| compound | space group | system | theory | remark | result |
|---|---|---|---|---|---|
| ML WSe2/ML In2S3 vdW heterostructure (In2S3 in the polar α-In2Se3 phase) | - | cells: 2×2 on √3×√3, twist: 30°, polar layer: strained to match, dipole toward WSe2, fourfold side at the interface | rev-vdW-DF2 | not checked against measurements | electrostatic potential step (vacuum above minus below) 1.495 V |
| bare CoSi2(111), ending in a Si-Co-Si trilayer | - | surface Si atom (bonded to 3 Co and 2 Si, and to I and Hf of the adsorbate; level with the adsorbate-free surface's top heavy atom; one of 2 alike) beside intact adsorbed HfI4, coverage 0.91 per nm² | r²SCAN ΔSCF on r²SCAN+rVV10 geometries | its lab check passed, but had no case like this; at best metastable, as a reacted form is lower | core-level Si 2p3/2 binding energy (from the Fermi level, calibrated to one measured line) 99.06 eV; core-level Si 2p3/2 binding-energy shift (relative to the substrate's own line) -0.32 eV; initial-state part of the Si 2p3/2 shift (relative to the substrate's own line) -0.16 eV; final-state (screening) part of the Si 2p3/2 shift (relative to the substrate's own line) -0.16 eV |
| hexagonal GeO2 | - | H_i-Y_Ge associate, charge +1, spin 1/2, about C1 symmetry, nucleus: O with 1 Ge at 1.70 Å and 1 Y at 2.06 Å, 3.0 Å from the atom with the most spin | r²SCAN on HSE06 geometries | a lower, rearranged state exists | quadrupole coupling eQVzz/h of ¹⁷O -5.59 MHz; net spin on the atom (in its Voronoi cell) 0.036 electrons |
| diamond cubic Si | Fd-3m | Pt on Si's site next to Sb on Si's site, in its lowest form at each charge | DFT-HSE06 | the spin is unsure | relaxation volume (charge 0) 10.3 Å³; slope of the formation energy with tensile biaxial strain in the (001) plane (charge 0, minimum over orientations) -149 meV/%; slope of the formation energy with tensile biaxial strain in the (001) plane (charge 0, maximum over orientations) -44 meV/%; slope of the formation energy with tensile strain under uniaxial stress along [110] (charge 0, minimum over orientations) -96 meV/%; slope of the formation energy with tensile strain under uniaxial stress along [110] (charge 0, maximum over orientations) 31 meV/% |
| initially bare MgO(100) surface at HCl coverage of 8.5 nm⁻² | - | 1.41 nm² supercell | HSE06//r²SCAN+rVV10 | a rebuilt layer, which a real surface needn't reach | shift of the vacuum level from the unmodified surface (against the potential deep in the slab) 2.00 eV |
| WC | P-6m2 | Cd migration by the vacancy mechanism, on W's site, paired with a vacancy of W, rich limits set by the pure elements or spontaneous vacancies, ignoring other compounds | DFT-r2SCAN | this method missed its lab check; diffusion in real samples may be far faster | activation energy of diffusion with equilibrium vacancies (W-rich) 9.80 eV; activation energy of diffusion with equilibrium vacancies (C-rich) 9.34 eV |
| zinc-blende ZnSe | - | point defect H_i, charge -1, C2v symmetry, local vibrational mode: the highest of 3, an asymmetric Zn-H-Zn stretch | DFT-r2SCAN | the structure may be metastable in r2SCAN | harmonic wavenumber 1338 cm-1; harmonic wavenumber (64-site cell, one k-point) 1356 cm-1; harmonic wavenumber (D in place of the defect's H) 949 cm-1 |
| [WF4(OH)(H2O)]⁻ anion in water | - | octahedral triplet, two unpaired electrons | B3LYP-D4/C-PCM with no outer waters | - | highest harmonic wavenumber 3790 cm-1 |
| gaseous SnF2(NH2)2 | - | name: diamidodifluorotin | binary-encounter-Bethe (BEB) theory on Hartree-Fock orbitals with an ωB97M-V threshold | this method missed its lab check | peak total electron-impact ionization cross section 9.41 Å² |
| alpha-cristobalite SiO2 (101) surface carrying 4.9 × 10¹⁴ single silanols/cm² | - | band of the skeletal bend at CH bonded to two C and Zr (the lower in wavenumber of 2 such; 2 modes per cell) at the reacting site after the step O-SiMe3* + ZrCp(NMe2)3 → O-Zr(C5H5)(NMe2)2* + SiMe3(NMe2) (earlier: SiMe3(NMe2) binds at O-H and loses NMe2 as HNMe2), 1.6 nm² surface cell | r²SCAN+rVV10 | such values missed their lab check in r2SCAN+rVV10; the product may have lower forms | harmonic wavenumber of the band's lowest mode 626 cm-1; harmonic wavenumber of the band's highest mode 630 cm-1 |
| AlCl3(ads) → AlCl2(ads) + Cl(ads) on iPr-dad-precovered (1.2 nm⁻²) Al/Ni-terminated NiAl(110) | - | 1.64 nm² cell, iPr-dad: 1,4-diisopropyl-1,4-diazabutadiene | optB88-vdW//rev-vdW-DF2 | the same calculation in rev-vdW-DF2 missed its lab check on clean surfaces' barriers | activation barrier from the adsorbed reactant 0.33 eV; energy of the transition state relative to the gas-phase reactant -1.88 eV |
| intermediate in the aqueous oxidation of the Ge-Ge bond of Ge(GeH3)2(OH)-GeH3 (a cluster model of germanium) by H2O2 with HF | - | 3 further explicit waters, etchant at 1 mol/L, its parts already together, multistep oxidation; at this point: adduct | B3LYP-D4/C-PCM | - | Ge-Ge distance (bond to the leaving group) 2.443 Å |
| Ga-doped polar orthorhombic ZrO2 (Pca2₁) with Ga on 6.25% of cation sites and charge-compensating vacancies on 1.56% of O sites | - | (111) epitaxial film, biaxial strain of -1%, alloy modelled by one Zr30Ga2O63 SQS, spatially uniform switching by oxygen transit through the metal planes, via Pbcm | r²SCAN+rVV10 | the polar phase is strongly distorted | mean travel of the anions relative to the cations 0.795 Å; effective charge of an anion over its travel -2.01 e |
| zinc-blende GaP | F-43m | vacancy of P, net spin 0 μB at charge -1 and 1 μB at charge -2 | HISS | one charge is never the lowest (negative U); such values missed their lab check | emission width at 0 K (hole capture at charge -2) 0.18 eV |
| single oxygen atom on the (110) face of aluminum | - | - | RPBE | not checked against measurements | adsorption energy from the free atom (negative if bound) -6.623 eV |
| amorphous phase of InGaZnO4 (3 K/ps quench) | - | O atom (bonded to 1 In, 1 Ga and 1 Zn; 3.64 Å from the defect) at an O vacancy (charge +2; the missing O was bonded to 2 In and 2 Zn; nearest metals Zn at 2.1 Å, In at 2.2 Å, In at 2.3 Å, Zn at 2.5 Å and Ga at 2.7 Å) | LAK on r²SCAN geometries | such values missed their lab check; a learned potential made the glass; includes a lasting rearrangement of the glass | quadrupole coupling C_Q of ¹⁷O 3.42 MHz |
| ZrSi2 | No. 63 | point defect Y_Si, lowest-energy inequivalent site, rich limits bounded by the elemental phases or spontaneous vacancy formation, competing compounds not considered | RPBE on r²SCAN geometries | not checked against measurements | solution energy (Zr-rich, Y from bulk Y) 1.14 eV; solution energy (Si-rich, Y from bulk Y) 1.97 eV |
| rutile SnO2 | - | point defect V_O, total magnetic moment 0 μB for q = +2 and 1 μB for q = +1 | HISS | - | mass-weighted displacement ΔQ between the charge states (+2/+1) 3.15 amu^½ Å; largest displacement of an atom between the charge states (+2/+1) 0.15 Å |
| wurtzite AlN | No. 186 | N_i-Y_Al associate, charge -1, atom: Y with 6 N at 2.18 to 2.83 Å, part of the defect | HSE06 ΔSCF on r²SCAN geometries | such values missed their lab check, which had only other elements | core-level Y 3d binding-energy shift (relative to Y on Al's site at charge 0) -1.30 eV |
| o-HfO2 | No. 29 | point defect N_O, O site, CN = 4 (Hf), d_avg = 2.18 Å, M = 0 μB (q = +5), 1 μB (q = +4), metastable at q = +5 | HISS | it has rearranged away from the named sites; one charge is never the lowest (negative U); an unsure charge correction; a lower structure may be missing | mass-weighted displacement ΔQ between the charge states (+5/+4) 3.31 amu^½ Å; largest displacement of an atom between the charge states (+5/+4) 0.17 Å |
| Ge(OH)F2-OSiH3 (SiGe-oxide cluster model), Ge-O bond cleavage by H2O2 (aq) with O-O kept | - | 3 added explicit waters, c(etchant) = 1 mol/L, along the associative path | ωB97M-V/SMD//B3LYP-D4 | this method missed its lab check; no saddle was found, so a constrained structure stands in for it; in ωB97M-V/SMD it lies below a neighboring minimum, so is no barrier from that side | Gibbs energy of the first transition state relative to the separated reactants (Ge-O forms, 25 °C) 23.8 kJ/mol |
| SiO2-on-silicon system with (110) substrate orientation | - | Si atom (bonded to 2 O at 1.61 to 1.62 Å, 1 N at 1.70 Å and 1 Si at 2.33 Å; bonded to the added N; 1.3 Å into the amorphous SiO2 from the interface) at a Si dangling bond (backed by two O and one Si) with added NH2 (charge 0; 1.7 Å into the amorphous SiO2 from the interface) in a stack | PBEsol ΔSCF on HSE06 geometries | atoms' shifts narrowly missed their lab check; one small model of the interface; the frozen core made Si's shifts 12% too large in test molecules; includes this model's interface dipole | core-level Si 2p binding-energy shift (relative to the mean line inside the Si without the defect) 1.85 eV; initial-state part of the Si 2p shift (relative to the mean line inside the Si without the defect) 0.59 eV; final-state (screening) part of the Si 2p shift (relative to the mean line inside the Si without the defect) 1.26 eV |
| pre-reaction complex of the gas-phase ligand exchange SnH2(CH3)2 + AlH3 → SnH3(CH3) + AlH2(CH3) | - | 2S+1 = 1 | r²SCAN-D4//ωB97X-D3(BJ) | not checked against measurements | enthalpy at 298 K relative to the separated reactants -48.8 kJ/mol |
| substitutional Pd at a site 4.6 Å below the Ru(10-10) surface | - | - | rev-vdW-DF2 | this method missed its lab check on pure metals | substitution energy (Pd taken from solid Pd, Ru returned to solid Ru) 0.44 eV |